Simulation summary

r2SCAN meta-GGA gives tetragonal YSc2ZrO (P4/mmm) an ε2^inter(0.5 eV) of 63, an ε2^inter(0.75 eV) of 51, an ε2^inter(1 eV) of 35, an ε2^inter(1.25 eV) of 23, an ε2^inter(1.5 eV) of 18 and an ε2^inter(2 eV) of 15. r2SCAN meta-GGA gives rhombohedral La2Pd6AlB (R-3m) an ε2^inter(3 eV) of 10 and an ε2^inter(5 eV) of 7.6. r²SCAN+rVV10 predicts that Ti3TaSe8 (R-3m) has an ε2^inter(3 eV) of 5.4 and an ε2^inter(5 eV) of 9.3. r2SCAN meta-GGA gives Fe3NiN (Pm-3m) an ε2^inter(3 eV) of 12 and an ε2^inter(5 eV) of 7.1.